formula & symmetry & method & remark & GaSe–GaS mixing energy (P$\bar{6}$m2 endmembers as reference) [meV/atom] \\
\hline
Ga$_4$Se$_3$S & Cm & HSE06+D3(BJ) & doubtful: it includes the strain energy of another functional's geometry & 5.496 \\